HISS gives a Ge vacancy near the relaxed Si0.25Ge0.75(001)/SiO2 interface (9.0 Å into the Si0.25Ge0.75 from interface 2, at a site bonded to 3 Ge + 1 Si) (remark: one site in one model; one charge is only metastable; not converged with the cell's size; the same calculation in HSE06 missed its lab check) a transition level above valence band of Si0.25Ge0.75 (-3/-4) of 1.52 eV.